Computed values

At the rev-vdW-DF2 level, the H-elimination step cyclo[C(CH2CH3)CH2CH2CH2CHCH]* → cyclo[C(CH2CH3)CH2CH2CHCHCH]* + H* on an Ru(10-11) slab (remark: not checked against measurements) shows a reaction energy E_rxn, non-interacting separate adsorbates of -0.56 eV.

According to DFT (r2SCAN), the C–O complex (C_Si–O_i) in diamond cubic silicon (Cs geometry, charge q = 0) has a ⟨d(O–Si)⟩ (defect O, 2 neighbors, 64-site cell, 1 k-point) of 1.618 angstrom, a ⟨d(C–Si)⟩ (defect C, 4 neighbors, 64-site cell, 1 k-point) of 2.004 angstrom and a net spin magnetic moment of 0 μB.

At the DFT (r2SCAN) level, an In atom (neighbours O at 2.11, 2.12, 2.14, 2.14 and 2.36 Å; nearest metal Ga at 3.03 Å; 5.39 Å from the defect) at an O vacancy holding one H (charge 0; as H on metal; the missing O was bonded to 1 In, 1 Ga and 1 Zn; nearest metals Zn at 1.7 Å, Ga at 1.9 Å, In at 2.8 Å, Ga at 3.2 Å and Zn at 3.7 Å) in amorphous InGaZnO4 of low density (4.75 g/cm³) (remark: not checked against measurements; a learned potential made the glass; it may ionize in a larger cell; this method's Ga and In couplings were 30 to 70% too small in two measured radicals; the isotropic part lacks core polarization; this form is never the stable one in HSE06) shows an a_iso(¹¹⁵In) of 390 MHz, a smallest-magnitude eigenvalue of the In-115 hyperfine matrix of 384 MHz, a ¹¹⁵In HFCC (intermediate-magnitude principal component) of 384 MHz and a largest-magnitude principal value of the ¹¹⁵In hyperfine tensor of 402 MHz.

According to hybrid DFT (HSE06), Sb incorporated on the Ti sublattice in rutile titanium dioxide has a nearest-neighbour distance dNN of Sb (neighbour: O), charge +1 of 1.97 angstrom, a Sb off-site displacement, q = +1 of 0.00 angstrom, a nearest-neighbour distance dNN of Sb (neighbour: O), charge 0 of 1.95 angstrom and a Sb off-site displacement, q = 0 of 0.03 angstrom.

According to PBE0-D3(BJ)//ωB97X-D3(BJ), the gas-phase dissociative electron attachment e⁻ + SiBr(NMe2)2 → SiBr(NMe2)⁻ + NMe2 (remark: not checked against measurements) has a thermochemical onset at 0 K of 1.48 eV.

At the r²SCAN+rVV10//rev-vdW-DF2 level, MoHCp2 adsorbed on Mo/Si-terminated tetragonal MoSi2(110) (remark: the same calculation in rev-vdW-DF2 missed its lab check) shows a formation energy relative to Mo(s), CH4(g) and H2(g) of 10.92 eV.

According to r²SCAN+rVV10, a slab model of the orthorhombic Pca21 ZrO2 (011) surface (free-standing, 8 cation layers) (in-plane lattice biaxially strained by -1.5%, c is the polar axis, negative face decorated with H⁺ and positive face with OH⁻, each at 1 per 37 Å²) (remark: not checked against measurements) has an E_surf (mean of both faces, relative to the equally strained crystal and free H2O at 0 K) of 1.32 J/m^2, an energy relative to the bulk monoclinic (P21/c) phase without strain and free H2O at 0 K of 432.0 meV per cation and a bulk energy difference ΔE (equally strained parent crystal minus unstrained monoclinic P21/c) of 52.6 meV per cation.

According to r²SCAN on r²SCAN+rVV10 geometries, an N atom (in C3H9AlN; bonded to 3 C and Al) of reacted AlH3(NMe3) (split into C3H9AlN (on Ir) and 3 × H (on Ir)) on clean (111) surface of iridium (coverage 0.98 × 10¹⁴ cm⁻²) (remark: other products may be lower) has a N Bader charge (ground state) of -1.31 e.

According to r²SCAN-D4//PBE0-D3(BJ), the gas-phase reaction LiCp + H2O → Li(OH) + CpH (remark: not checked against measurements; the saddle lies below the separated products; the barrier from the reactants' complex may be much higher) has a single-step enthalpy barrier at 298 K from separated reactants of 23.2 kJ/mol.

At the LAK on r²SCAN geometries level, an O atom (bonded to 3 In at 2.05 to 2.09 Å) in a-In–Ga–Zn–O with cation ratio In:Ga:Zn = 2:1:1 (defect-free quenched configuration #3) (remark: such values missed their lab check; a learned potential made the glass) shows a ¹⁷O NMR quadrupolar coupling parameter C_Q of 4.36 MHz.

At the r²SCAN+rVV10 level, the etch step (*O)3Si(OH) + H2O(g) → (*O)2Si(OH)2 + *OH (H2O breaking the Si-O back bond, with a neighbouring group of the surface as the proton's relay) on a-SiO2 surface with OH coverage of 4.1 nm⁻² (initial d(Si-O) = 1.59, 1.62, 1.64, 1.65 Å at the reacting Si, 1.65 Å bond broken, cell area 1.45 nm²) (remark: this method missed its lab check on barriers; a higher saddle may lie on the way; one patch of a glass that a learned potential made; one site of one small amorphous model; the surface is metastable, as it has a lower form) shows a barrier height ΔE‡ above the adsorbed pre-reaction complex of 1.48 eV, a ΔE‡ measured from the separated reactants of 0.76 eV and a reverse barrier height of 1.56 eV.

According to optB88-vdW//rev-vdW-DF2, the transfer of one hydrogen atom from HCOOH* to the surface, leaving HCOO*, on Rh(111) initially covered with 1.9 Cp rings/nm² (surface cell area 1.57 nm²) (remark: not checked against measurements; an adsorbed state may be short-lived) has a reaction energy E_rxn, non-interacting separate adsorbates of -0.77 eV.

At the r²SCAN+rVV10 level, tricarbonyl(cycloheptatriene)molybdenum adsorbed on a full inhibitor layer of butanethiol (bound by BuSH → C4H9S* + ½ H2; 5.9 per nm²) on bare Mo(110) (1.54 nm² cell) shows a smallest separation between an H atom of the molecule and an C atom of an inhibitor of 2.73 angstrom, a Δz of the precursor's Mo from the undisturbed layer's top heavy atom, positive above it of 3.7 angstrom and a net Bader charge of the adsorbed molecule of -0.12 e.

At the DFT-LDA level, monoclinic (P21/c) HfO2 (clamped to the polar phase's (011) plane at -2% biaxial strain, in its own lowest orientation) (remark: not checked against measurements) shows a ⟨ε^S⟩, static relative permittivity of 19.2, a static permittivity normal to the film (at fixed strain, with its long axis at about 45° to the film's normal, its twofold axis in the film's plane and the normal within its acute angle) of 17.1, a mean high-frequency relative permittivity of 4.96, a lowest principal static dielectric constant at constant strain of 15.0, a median principal value of the static relative permittivity tensor, constant strain of 19.4 and a highest principal static k value at fixed strain of 23.3.

At the rev-vdW-DF2 level, free-standing pentagonal PdSe2 ML with F on one Se site (remark: not checked against measurements) shows an uncharged-defect formation energy (μ from F2 gas and solid Se) of -0.80 eV.

At the transition-state theory on optB88-vdW//r²SCAN+rVV10 (no better than guessing on published processes) level, the initial uptake of pentakis(dimethylamido)tantalum after the inhibitor acetylacetone (enol) (100 Pa; a layer with a one-molecule gap in each cell wherever it stays) on bare Cu(111) versus amorphous SiO2 with 4.1 OH per nm² (precursor at 10 Pa) (remark: r2SCAN+rVV10 missed its lab check on sticking probabilities; first steps on ideal surfaces, not a film's selectivity; one patch of a glass that a learned potential made; the slab has a lower form; this approach missed its lab check on selectivity; uptake on Cu(111) may be too high) shows a log10 of the Cu(111)/SiO2 uptake rate ratio at 150 °C of 0.0, a log10 of the Cu(111)/SiO2 uptake rate ratio at 250 °C of -0.1 and a log10 of the Cu(111)/SiO2 uptake rate ratio at 350 °C of -0.5.